[DFT (r2SCAN)] AlAs (F-43m) with Zn on 1.56% of the Al sites (3.4×10²⁰ cm⁻³), periodic array of neutral dopants, at the undoped r2SCAN lattice (remark: the same calculation in HSE06 missed its lab check): rigid-band optical mass change on switching on spin-orbit coupling (undoped host at the same hole concentration) = 24 %
[hybrid DFT (HSE06)] sapphire (Al2O3), defect pair of an yttrium dopant on an aluminum site and a zinc dopant on an aluminum site, charge +2, spin 3/2, about C1 symmetry, nucleus: Zn with 4 O at 1.88 to 2.05 Å, part of the defect, 2.49 Å from the atom with the most spin (remark: the ground state is unsure; the isotropic part lacks core polarization): ⁶⁷Zn Fermi contact parameter a = -8.90 MHz, axial component (A∥ − A_iso)/2 of the ⁶⁷Zn hyperfine tensor = -0.57 MHz
[rev-vdW-DF2] HCOOH(ads) → COOH(ads) + H(ads) on Ru(10-15) at a PhEt precoverage of 1.8 nm⁻², 1.69 nm² cell, PhEt: ethylbenzene (remark: the saddle is mainly another motion than the bond's breaking): d(C–H) at the transition state for the bond being cleaved = 1.16 Å, ν‡ (magnitude of the imaginary frequency, fixed slab) = 158 cm-1, net Bader charge on the adsorbate in the activated complex = -0.56 e, ZPE difference between transition state and initial state = -0.05 eV
[HISS] Ge_3≡Ge• with added OH near the interface of HfO2 on Ge(001), distance from interface 2 0.6 Å, within Ge, underside (001) face adjoining HfO2 (remark: one site in one model; a metastable level in HSE06; a lower structure may be missing; the passivant also bonds to other atoms; the passivant doesn't stay bonded at the defect; the defect moves or rebonds away from this site; the same calculation in HSE06 missed its lab check): Et − Ev (-1/-2), Ge = 0.66 eV
[r2SCAN on r2SCAN+rVV10 geometries] clean (100)-oriented TiN surface, adsorbed product of the step GaEt3 → GaEt2* + Et*, coverage 0.86 × 10¹⁴ cm⁻² (remark: the product may have lower forms): adsorbate-modified work function = 3.30 eV
[DFT (r2SCAN)] ZrO2 (space group Pca21), polar o-phase (b < c < a setting), (110)[001] shear, remaining stresses relaxed: frequency of the softest zone-centre optical mode under 7.9% shear strain (negative values denote imaginary modes) = 2.40 THz
[HSE06 ΔSCF on r2SCAN+rVV10 geometries] α-cristobalite SiO2(101) bearing 4.9 Si-H bonds per nm², O atom (in C2H5O2; bonded to H and C; donating an H bond to O) of reacted acetic acid (turned into C2H5O2 (with H from the slab, on Si)), coverage 0.61 × 10¹⁴ cm⁻² (remark: not checked against measurements; other products may be lower): O 1s binding energy shift relative to O bonded to H and C in gas-phase AcOH = -1.79 eV
[DFT (r2SCAN)] interstitial O near the interface of SiO2 on the polar faces of 4H-SiC, 0.4 Å into the amorphous SiO2 from interface 2, the C face, (000-1), of 4H-SiC against SiO2, bonded to 1 C + 1 Si at charge +1, bonded to 3 Si at charge -2 (remark: one site in one model; the same calculation in HSE06 missed its lab check): spacing of the (q/q−1) and (q+1/q) charge transition levels, U_eff = ε(q/q−1) − ε(q+1/q), at q = 0 = 4.45 eV, spacing of the (q/q−1) and (q+1/q) charge transition levels, U_eff = ε(q/q−1) − ε(q+1/q), at q = -1 = -0.74 eV
[DFT (r2SCAN)] amorphous In-Zn-O with In:Zn = 1:5, O atom (bonded to 2 In and 2 Zn; 2.73 Å from the defect) at an O vacancy (charge +2; the missing O was bonded to 1 In and 3 Zn; nearest metals Zn at 2.2 Å, In at 2.3 Å, Zn at 2.3 Å, Zn at 2.5 Å and Zn at 3.3 Å) (remark: not checked against measurements; a learned potential made the glass; without the cell's charged background, about 0.2 eV higher per unit of positive charge; with the core hole its sign may differ): O 1s XPS binding energy shift (initial-state approximation) referenced to the mean of all O sites in the defect-free film = 0.46 eV, initial-state chemical shift of the O 1s XPS binding energy from the same atom's defect-free value = 0.31 eV
[r2SCAN+rVV10] GaN(0001) surface precovered with 3/4 ML OH and 1/4 ML H2O atop Ga, with 3.8 HF per nm² then adsorbed, surface area of 1.05 nm² per cell (remark: a rebuilt layer, which a real surface needn't reach; the polar slab has an unscreened field; the starting surface has a lower form): mean atoms-in-molecules (AIM) charge by Bader partitioning for added F with Ga coordination number 1 = -0.78 e, d(F-Ga), mean for added F bonded to 1 Ga = 1.814 Å
[hybrid DFT (HSE06)] o-HfO2 (space group Pca21), defect pair of a nitrogen dopant on an oxygen site and a scandium dopant on a hafnium site, charge +3, spin 1/2, on the O site with 3 Hf at a mean 2.10 Å, about C1 symmetry, nucleus: Hf with 7 O at 2.08 to 2.30 Å, 3.05 Å from the atom with the most spin (remark: the electron may be partly the host's own; the isotropic part lacks core polarization): A_iso(¹⁷⁷Hf) = 26.0 MHz, ¹⁷⁷Hf anisotropic hyperfine parameter b (A∥ = a + 2b) = 3.26 MHz
[HSE06 on r2SCAN geometries] amorphous In-Zn oxide (In:Zn = 1:2), O atom (bonded to 1 In and 2 Zn; 2.95 Å from the defect) at an O vacancy holding two H (charge +2; as one H on metal and a hydroxyl; the missing O was bonded to 2 In and 2 Zn; nearest metals Zn at 1.9 Å, In at 2.4 Å, Zn at 2.7 Å, In at 2.7 Å and Zn at 3.1 Å) (remark: such values missed their lab check; a learned potential made the glass): nuclear quadrupole coupling constant C_Q of ¹⁷O = 3.67 MHz